DFT results

Crystal, Symmetry, System, Method, Remark, Formation energy [eV]
NaBaHgSb, F-43m, "neutral Na-on-Ba antisite, 32-atom cell, from the pure elements", PBEsol, -, 1.66
VS2N3Br2, P-1, "neutral S_N (site 2 of 3), 32-atom host supercell, chemical potentials taken from the elemental phases", rVV10, -, 0.16
GeSiC3, Cm, "neutral C vacancy (next to 3 C), 50-atom cell, from the pure elements", r²SCAN, -, 1.98
V3Ta2HfC6, P4mm, "neutral Vac_Ta (site 1 of 2), 48-atom host supercell, chemical potentials taken from the elemental phases", r2SCAN+SOC, doubtful: it includes the strain energy of another functional's geometry, 4.56
Ga3LaMg4, P4/mmm, "neutral V_Ga (8-fold site), 32-atom host supercell, chemical potentials taken from the elemental phases", HSE06, doubtful: it includes the strain energy of another functional's geometry, 1.21
Zn2Mg2CsAs3, Pmmm, "neutral As_i, 32-atom host supercell, chemical potentials taken from the elemental phases", mBEEF, doubtful: it includes the strain energy of another functional's geometry, 2.05
Al2WTi4C3, R3m, "neutral W_Ti (site 3 of 4), 40-atom host supercell, chemical potentials taken from the elemental phases", optPBE-vdW, doubtful: it includes the strain energy of another functional's geometry, 0.85
Ga3Co4Fe, P4/mmm, "neutral Co_Ga (8-fold site), 32-atom host supercell, chemical potentials taken from the elemental phases", r²SCAN, doubtful, 0.48